Simulation summary

[r²SCAN] tetragonal Al3 Au4 Ca2 In1 (space group P-4m2): V_zz at the Ca nucleus = 1.04 ×10²¹ V/m², EFG asymmetry parameter η at the Ca site = 0.14, unsigned quadrupole coupling constant (QCC) of Ca = 1.03 MHz, highest nuclear quadrupole resonance frequency of calcium = 0.220 MHz, V_zz at the In nucleus = -2.67 ×10²¹ V/m², EFG asymmetry parameter η at the In site = 0.00
[r²SCAN] tetragonal Al3 Pt4 Si1 Sr2 (space group P-4m2): V_zz at the Sr nucleus = 1.35 ×10²¹ V/m², EFG asymmetry parameter η at the Sr site = 0.46, unsigned quadrupole coupling constant (QCC) of Sr = 9.94 MHz, highest nuclear quadrupole resonance frequency of strontium = 1.63 MHz, V_zz at the Si nucleus = -0.96 ×10²¹ V/m², EFG asymmetry parameter η at the Si site = 0.00